| compound | symmetry | functional | calculated band gap [eV] |
|---|---|---|---|
| HfZrO4 (hafnium zirconate) | P2_1 | GW (G₀W₀@r2SCAN) | 6.1 |